At the r²SCAN level, an O vacancy near the interface of SiO2 on the (0001) and (000-1) faces of 4H-SiC (3.1 Å into the amorphous SiO2 from interface 1, the Si face, (0001), of 4H-SiC against SiO2, total charge 0, reaction: Si-Si + a free H atom → Si• + H-Si, or a bridge of H) (remark: one path at one site in one model; the reactants have a lower arrangement; only H's modes are counted, with one too many at the saddle; not checked against measurements) shows a ZPE correction to the forward barrier (H) of 0.077 eV, a change in forward barrier height due to zero-point energy, deuterated of 0.055 eV, a zero-point energy correction to the reverse barrier for hydrogen of -0.085 eV, a change in reverse barrier height due to zero-point energy, D case of -0.060 eV, a reaction-energy shift from zero-point motion for ¹H of 0.163 eV and a zero-point energy contribution to ΔE of reaction, with deuterium of 0.115 eV.